{"formula": "AuZr₂", "sg": "I4/mmm", "xc": "DFT (PBE)", "formation energy [eV/atom]": -0.43}
{"formula": "Ba₃Ru₂O₇", "sg": "I4/mmm", "case": "ε = +2% along [001], all other strain components zero", "xc": "DFT (PBEsol)", "mean distance to the nearest neighbour [Å]": 2.192, "shortest distance from O to its first shell of neighbours [Å]": 1.975, "longest distance from O to its first shell of neighbours [Å]": 2.079}